Computed values

- bare α-quartz SiO2(0001), closed by siloxane bridges, surface O atom (bonded to 2 Si; 2.2 Å below the surface's top heavy atom; one of 14 alike): PBEsol ΔSCF on r²SCAN+rVV10 geometries (remark: its lab check passed, but had no case like this) EB(O 1s) (E_vac = 0, calibrated to one experimental line) 538.21 eV
- gas-phase reaction Ir(MeCp)(chd) + NH3 → Ir(NH2)(chd) + MeCpH, chd: 1,3-cyclohexadiene: ωB97M-V//PBE0-D3(BJ) (remark: not checked against measurements) enthalpy of reaction at 298 K 200.5 kJ/mol, Gibbs free energy change of the reaction at 298 K and 1 bar 187 kJ/mol, Gibbs free energy change of the reaction at 500 K and 1 bar 177 kJ/mol, Gibbs free energy change of the reaction at 700 K and 1 bar 167 kJ/mol
- reaction Mo(CH2CHCH2)Cp(CO)* → Mo(CH2CHCH2)(Cp)* + CO* on Mo(111): rev-vdW-DF2 length of the breaking Mo-C bond in the transition state 2.41 Å, magnitude of the imaginary frequency at the transition state in the rigid-slab approximation 109 cm⁻¹, q_Bader(ads) at the TS -1.89 e, zero-point energy correction to the forward activation energy -0.01 eV
- monoclinic HfO2(-111) fluorinated to 18.3 F atoms/nm², C atom (bonded to 3 H and Si; one of 2 alike) of intact adsorbed SiMe2(NMe2)2, coverage 0.76 per nm²: PBEsol ΔSCF on r²SCAN+rVV10 geometries (remark: not checked against measurements; the surface is metastable, as it has a lower form; a bond of the surface opens) C 1s BE shift referenced to C attached to 3 H and one Si in BDMADMS vapor 2.43 eV
- magnesium monoxide, C_O defect, neutral, 2 unpaired electrons, 1e20 defects/cm³: r²SCAN + T-matrix and Boltzmann transport (remark: this method missed its lab check; leaves out scattering by the defect's spin or reorientation; the change in the bonds probably reaches beyond the atoms calculated) mean phonon-defect scattering rate τ⁻¹ at 2 THz from the mass perturbation VM alone 0.0022 ns⁻¹, mean phonon-defect scattering rate τ⁻¹ at 3 THz from the mass perturbation VM alone 0.010 ns⁻¹, mean phonon-defect scattering rate τ⁻¹ at 4 THz from the mass perturbation VM alone 0.030 ns⁻¹, mean phonon-defect scattering rate τ⁻¹ at 6 THz from the mass perturbation VM alone 0.12 ns⁻¹, mean phonon-defect scattering rate τ⁻¹ at 8 THz from the mass perturbation VM alone 0.18 ns⁻¹, mean phonon-defect scattering rate τ⁻¹ at 12 THz from the mass perturbation VM alone 8.1 ns⁻¹
- freestanding (101)-oriented Hf0.5Zr0.5O2 thin film 8 cation layers thick, cut from the ferroelectric orthorhombic Pca2_1 phase, polar axis c, Hf and Zr in alternate planes, with 2 × (OH⁻ added on the positive face and H⁺ added on the negative face) per 37 Å² cell: r²SCAN+rVV10 (remark: not checked against measurements; it may have no barrier to the lower form; sensitive to the arrangement of H; only metastable; the k-mesh can miss a band edge) IE (positive polar face) 5.81 eV, ionisation energy at the polarisation's negative face 5.25 eV, E_vac − E_CBM at the positive polar face 2.07 eV, Eea (negatively polarised face) 1.51 eV, computed E_gap (counting any surface states) 3.74 eV
- La(NH2OH)(H2O)7³⁺ (aq), dodecahedral, singlet, ligand bound by 1 O on N, protonated at amine N; ligand, in any protonation state: hydroxylamine: ωB97M-V/SMD//B3LYP-D4 with 12 explicit outer waters total IAO charge of the explicit outer hydration shell 0.63 e
- amorphous InGaZnO4, O atom (bonded to 3 In and 1 Ga; 2.71 Å from the defect) at an O vacancy holding one H (charge -1; as H on metal; the missing O was bonded to 3 In and 1 Ga; nearest metals In at 1.6 Å, In at 1.8 Å, In at 2.2 Å, Zn at 3.5 Å and Ga at 3.6 Å): r2SCAN (remark: such values missed their lab check; a learned potential made the glass; metals trap two of the electrons, and in HSE06 such forms are almost never as stable as charge +1) ¹⁷O quadrupole coupling C_Q (eQV_zz/h) 4.97 MHz, asymmetry parameter η of the electric field gradient tensor 0.81
- C54 titanium disilicide in Fddd, No. 70, with a the shortest axis and c the longest: RPBE (remark: not checked against measurements) areal ballistic conductance for transport normal to the (111) plane 0.629 ×10¹⁵ S/m², orientation-averaged ballistic conductance per unit area 0.609 ×10¹⁵ S/m²
- layered hexagonal GaN doped with 16.7 cat% Y, held flat, clamped to the wurtzite phase's (0001) plane at +1% biaxial strain, one quasi-random Ga40Y8N48 cell: PBEsol (remark: the same calculation in HSE06 missed its lab check) computed E_gap (counting any defect levels) 1.49 eV
- gaseous Sn(OMe)2, name: dimethoxotin: PBE0-D3(BJ)//ωB97X-D3(BJ) (remark: not checked against measurements) VIE 9.18 eV, adiabatic ionization energy (AIE) including structural rearrangement of the cation 8.25 eV, vertical electron affinity (VEA) 0.41 eV, adiabatic electron affinity (AEA) 0.73 eV, vertical detachment energy (VDE) of the anion 1.08 eV
- gaseous Ge(OtBu), name: (tert-butoxo)germanium: ωB97M-V//ωB97X-D3(BJ) (remark: not checked against measurements) adiabatic electron affinity (AEA) 0.60 eV
- O vacancy with added H and F near the interface of amorphous Al2O3 on amorphous InGaZn4O7, 0.2 Å into the amorphous Al2O3 from interface 1: HSE06 (remark: one site in one model) spin-only total magnetic moment of the supercell, charge state 0 0.00 μ_B
- 4H-carborundum, Ti_Si-V_C associate, 4H polytype, charge -1, spin 1/2, on the hexagonal site of C and the quasi-cubic site of Si, about Cs symmetry, nucleus: Ti with 3 C at 2.07 to 2.19 Å and 1 Si at 2.63 Å, part of the defect and with the most spin: r²SCAN on HSE06 geometries (remark: transition-metal guests' couplings missed their lab check; the orbital term is left out, and may be large; in a test radical the isotropic part was over 25% off the all-electron value) axial component of the ⁴⁷Ti hyperfine tensor, (A∥ − a_iso)/2 -8.20 MHz
- bare TiN(100), tricarbonyl(trimethylenemethane)ruthenium adsorbed on a full inhibitor layer of butylamine (bound by BuNH2 → C4H10N* + ½ H2; 5.6 per nm²), less one molecule per cell,, 1.78 nm² cell, gas at 10 Pa: transition-state theory on optB88-vdW//r²SCAN+rVV10 (remark: not checked against measurements; its electronic state is in doubt; with estimated vibrations) log10 of the equilibrium fractional coverage of the molecular (non-dissociated) precursor state at 250 °C, ignoring its reactions -5.6
- gaseous YF2, name: yttrium difluoride: ωB97X-D3(BJ) ZPE correction 0.082 eV
- amorphous InGaZnO_x (In/Ga/Zn molar ratio 3/1/2), 14 non-hydroxyl O atoms (those within 4 Å of the defect) at interstitial H (charge +1; as a hydroxyl; nearest metals Ga at 2.7 Å, In at 2.8 Å, In at 2.8 Å, In at 2.8 Å and Zn at 2.9 Å): r2SCAN (remark: not checked against measurements; a learned potential made the glass; includes a lasting rearrangement of the glass; without the cell's charged background, about 0.2 eV higher per unit of positive charge) mean initial-state chemical shift in O 1s binding energy with respect to the same sites in the defect-free host -0.05 eV
- e + Ir(CO)2(NO) → CO + Ir(CO)(NO)+ + 2e (dissociative ionization, gas phase): B2GP-PLYP-D3(BJ)//ωB97X-D3(BJ) (remark: not checked against measurements; spin-contaminated) Eth (thermochemical, 0 K) 10.88 eV
- vapor-phase conversion of RhCl(CO) into Rh(C2H5)ClI(CO) via CH3CH2I oxidative addition: ωB97X-D3(BJ) distance in the product between the formerly bonded C and I atoms 3.38 Å, Mayer bond order of the broken C-I bond in the product 0.00, d(Rh–C) of the new bond in the product 1.99 Å, MBO of the newly formed Rh–C bond in the product 0.97, d(Rh–I) of the new bond in the product 2.58 Å, MBO of the newly formed Rh–I bond in the product 0.99
- elementary step CH2NHC* + * → CHNHC* + H* on Ir(111): harmonic transition-state theory on RPBE//rev-vdW-DF2 log₁₀ of the forward rate constant kf (s⁻¹) at 200 °C 6.9, log₁₀ of the forward rate constant kf (s⁻¹) at 300 °C 8.1, log₁₀ of the forward rate constant kf (s⁻¹) at 400 °C 8.9, log10 of the reverse rate constant in s⁻¹ at 300 °C, per site at unit coverages 6.8
- the gas-phase dissociation ICl2⁻ → ICl⁻ + Cl: ωB97M-V//ωB97X-D3(BJ) (remark: not checked against measurements) dissociation energy D_0 2.81 eV
- polar orthorhombic (Pca21) ZrO2 with Se on 1.56% of the anion sites, stress-free, Zr32O63Se cell, single domain, axis 1 the long one and 3 along the polarization as counted from fluorite: PBEsol (remark: not checked against measurements) piezoelectric coefficient e33 -1.56 C m⁻², piezoelectric coefficient e31 -1.56 C m⁻², piezoelectric coefficient e32 -1.82 C m⁻², piezoelectric coefficient e15 -0.27 C m⁻², piezoelectric coefficient e24 0.79 C m⁻²
- neutral Ag atom interacting with a neutral Pb atom in vacuum, lowest electronic state found, the interaction energy over the bare nuclei's repulsion: scalar-relativistic r²SCAN (remark: not checked against measurements) ratio of the interatomic potential to the unscreened nuclear Coulomb repulsion at 0.9 Å 0.00835, ratio of the interatomic potential to the unscreened nuclear Coulomb repulsion at 1 Å 0.00590, ratio of the interatomic potential to the unscreened nuclear Coulomb repulsion at 1.1 Å 0.00422
- gaseous In(SiH3)3⁺, doublet, cation of: tris(silyl)indium: ωB97X-D3(BJ) distance from the In centre to the nearest ligand Si atom 2.537 Å, longest In(center)–Si(ligand) distance 2.679 Å, narrowest Si–In–Si angle 78 °, widest Si–In–Si angle 147 °